Within hybrid DFT (HSE06), a Tl atom occupying an In lattice site (TlIn) in weberite-type InAg2MgF7 (1 of 4 replaced) (remark: doubtful: it includes the strain energy of another functional's geometry) is found to have a substitution energy of 3.21 eV.
An In atom occupying a Tl lattice site (InTl) (site 2 of 2) in TlAuSb [Pna21] (1 of 8 replaced) was studied in PET-OMat-S (machine-learned potential), where its substitution energy equals -0.10 eV.